DFT results

| formula | space group | theory | G_iso [GPa] | orientation-averaged Young's modulus [GPa] | ν_iso | c11 [GPa] | c12 [GPa] | c13 [GPa] |
|---|---|---|---|---|---|---|---|---|
| HoMnO3 | P63cm | optB88-vdW | 73.6 | 192 | 0.305 | 222 | 110 | 128 |